r²SCAN run on In4GaSn (C2/m) finished: bare Drude plasma energy = 5.51 eV, minimum unscreened plasma energy over polarizations = 4.93 eV, ħω of the lowest plasmon = 11.65 eV, plasmonic quality factor −ε_1/ε_2 at 633 nm = 1.2, solar absorptance at zero transmittance = 18 %, visible transmittance T_vis at a film thickness of 10 nm = 12 %
r²SCAN run on orthorhombic Cu2ZnGa intermetallic (Pmmn) finished: bare Drude plasma energy = 8.34 eV, minimum unscreened plasma energy over polarizations = 8.18 eV, ħω of the lowest plasmon = 14.56 eV, solar absorptance at zero transmittance = 27 %, visible transmittance T_vis at a film thickness of 10 nm = 20 %, hyperbolic bandwidth = 0.00 eV
r²SCAN run on AgPdTe (F-43m) finished: bare Drude plasma energy = 5.29 eV, ħω of the lowest plasmon = 1.88 eV, transparency bandwidth above the plasmon resonance = 0.00 eV, solar absorptance at zero transmittance = 47 %, visible transmittance T_vis at a film thickness of 10 nm = 63 %, average imaginary part of the interband relative permittivity (800–2500 nm) = 12
r²SCAN run on La2Ir3AuSi4 (P-4m2) finished: bare Drude plasma energy = 4.14 eV, minimum unscreened plasma energy over polarizations = 2.02 eV, ħω of the lowest plasmon = 16.14 eV, plasmonic quality factor −ε_1/ε_2 at 633 nm = 0.30, solar absorptance at zero transmittance = 42 %, visible transmittance T_vis at a film thickness of 10 nm = 40 %
r²SCAN run on CaCu5Ga2 (Immm) finished: bare Drude plasma energy = 6.02 eV, minimum unscreened plasma energy over polarizations = 5.23 eV, ħω of the lowest plasmon = 12.82 eV, plasmonic quality factor −ε_1/ε_2 at 633 nm = 2.2, solar absorptance at zero transmittance = 23 %, visible transmittance T_vis at a film thickness of 10 nm = 42 %
r²SCAN run on cubic SrCa3Pd intermetallic (Pm-3m) finished: bare Drude plasma energy = 3.38 eV, ħω of the lowest plasmon = 4.51 eV, transparency bandwidth above the plasmon resonance = 0.00 eV, plasmonic quality factor −ε_1/ε_2 at 633 nm = 1.0, solar absorptance at zero transmittance = 35 %, visible transmittance T_vis at a film thickness of 10 nm = 53 %
r²SCAN run on Au8ZnSn2 (C2/m) finished: bare Drude plasma energy = 5.67 eV, minimum unscreened plasma energy over polarizations = 4.86 eV, plasmonic quality factor −ε_1/ε_2 at 633 nm = 1.3, solar absorptance at zero transmittance = 24 %, visible transmittance T_vis at a film thickness of 10 nm = 28 %, hyperbolic bandwidth = 0.00 eV
r²SCAN run on hexagonal Zr6PtSn2 intermetallic (P-62m) finished: bare Drude plasma energy = 3.66 eV, minimum unscreened plasma energy over polarizations = 2.23 eV, ħω of the lowest plasmon = 15.54 eV, plasmonic quality factor −ε_1/ε_2 at 633 nm = 0.01, solar absorptance at zero transmittance = 44 %, visible transmittance T_vis at a film thickness of 10 nm = 27 %
r²SCAN run on cubic RhAl2 intermetallic (Fd-3m) finished: bare Drude plasma energy = 3.86 eV, ħω of the lowest plasmon = 19.65 eV, solar absorptance at zero transmittance = 46 %, visible transmittance T_vis at a film thickness of 10 nm = 21 %, average imaginary part of the interband relative permittivity (800–2500 nm) = 19
r²SCAN run on monoclinic Sc3PdSn3 intermetallic (C2/m) finished: bare Drude plasma energy = 2.43 eV, minimum unscreened plasma energy over polarizations = 2.15 eV, ħω of the lowest plasmon = 13.87 eV, solar absorptance at zero transmittance = 49 %, visible transmittance T_vis at a film thickness of 10 nm = 30 %, hyperbolic bandwidth = 0.00 eV
r²SCAN run on tetragonal Hf2Nb2Rh intermetallic (I4/mmm) finished: bare Drude plasma energy = 4.92 eV, minimum unscreened plasma energy over polarizations = 3.05 eV, ħω of the lowest plasmon = 12.65 eV, plasmonic quality factor −ε_1/ε_2 at 633 nm = 0.04, solar absorptance at zero transmittance = 36 %, visible transmittance T_vis at a film thickness of 10 nm = 19 %
r²SCAN run on Sc2CuGa2 (P4/mbm) finished: bare Drude plasma energy = 3.56 eV, minimum unscreened plasma energy over polarizations = 3.42 eV, ħω of the lowest plasmon = 14.29 eV, plasmonic quality factor −ε_1/ε_2 at 633 nm = 0.11, solar absorptance at zero transmittance = 43 %, visible transmittance T_vis at a film thickness of 10 nm = 27 %